PrRhGe in Pnma; r²SCAN; nearest-neighbour Rh–Ge distance 2.59 Å; nearest-neighbour Pr–Rh distance 3.00 Å